DFT results

* otherwise H-covered Si(001)-2×1, band of the bend of SiH bonded to Ge and two Si (2 modes per cell) at the reacting site after the step Si2H6(g) → Si2H5* + H* (at the two atoms of one dimer (bare Si and bare Ge)), 2.4 nm² cell: rev-vdW-DF2 (remark: not checked against measurements; the product may have lower forms) IR intensity per cell with the field normal to the surface 0.8 km/mol
* hydroxylated α-cristobalite SiO$_{2}$(101) (single silanols, 4.9 OH/nm²), band of the bend of OH bonded to Si (the 3rd highest in wavenumber of 3 such; 3 modes per cell) at the reacting site after the step O-H* + Si(nPr)(OMe)3 → O-Si(nPr)(OMe)2* + MeOH, 1.6 nm² surface cell: r2SCAN+rVV10 (remark: not checked against measurements; the product may have lower forms) IR intensity per cell with the field normal to the surface 110 km/mol